rev-vdW-DF2//r2SCAN+rVV10 run on a-SiO2 (4.1 F/nm²), etch step (*O)SiF3 + HF(g) + NH3(g) → *OH + NH3(g) + SiF4(g) (HF breaking the last Si-O back bond, with NH3 as the proton's relay; once the site has reacted with 2 HF), Si site with initial Si-F bond lengths of 1.56, 1.57 and 1.57 Å and Si-O of 1.60 Å, cleavage of the 1.60 Å bond, 1.45 nm² surface cell (remark: not checked against measurements; one patch of a glass that a learned potential made; one site of one small amorphous model; the surface is metastable, as it has a lower form) finished: reaction energy (from the separated reactants to the separated products) = -0.11 eV, reaction energy (from the separated reactants to the adsorbed products, before desorption) = -0.78 eV, desorption energy of both gaseous products = 0.66 eV